Calculated properties

With r²SCAN+rVV10, we obtain for amorphous Ga0.41Sn0.38Zn0.21O1.59 (remark: a learned potential made the glass; this method failed its lab check; its conductivities tend to be low) an Allen–Feldman (AF) thermal conductivity at T = 300 K of 0.825 W/(m·K) and a thermal diffusivity a (T = 300 K) of 0.321 mm²/s. With r²SCAN+rVV10, we obtain for amorphous Hf0.49Ti0.23Zr0.16Sc0.12O1.94 (remark: a learned potential made the glass; this method failed its lab check; its conductivities tend to be low) an Allen–Feldman (AF) thermal conductivity at T = 300 K of 0.896 W/(m·K) and a thermal diffusivity a (T = 300 K) of 0.350 mm²/s. With r²SCAN+rVV10, we obtain for amorphous Ge23Ga17Se60 (remark: a learned potential made the glass; this method failed its lab check; its conductivities tend to be low) an Allen–Feldman (AF) thermal conductivity at T = 300 K of 0.199 W/(m·K) and a thermal diffusivity a (T = 300 K) of 0.139 mm²/s. Calculations on amorphous B58Si23N19 at 2.611 g/cm³ with r²SCAN+rVV10 (remark: a learned potential made the glass; this method failed its lab check; its conductivities tend to be low) yield an Allen–Feldman (AF) thermal conductivity at T = 300 K of 1.14 W/(m·K) and a thermal diffusivity a (T = 300 K) of 0.486 mm²/s.